MACE-MPA-0 (machine-learned potential) run on ZrMoN (P4/nmm), at 16 GPa finished: lowest optical phonon at the zone centre (negative if imaginary) = 140.8 cm⁻¹
r2SCAN+rVV10 run on Ge3S2Se3Te (P3m1), on the lattice of Hf3S2Se3Te finished: lowest optical phonon at the zone centre (negative if imaginary) = 13.77 cm⁻¹
rVV10 run on GeSn2Se6 (C2/m) finished: lowest optical phonon at the zone centre (negative if imaginary) = 32.07 cm⁻¹
SevenNet-0 (machine-learned potential) run on Ga3AlP2Sb2 (Cmm2), +1.5% uniaxial strain along [001] finished: lowest optical phonon at the zone centre (negative if imaginary) = 62.83 cm⁻¹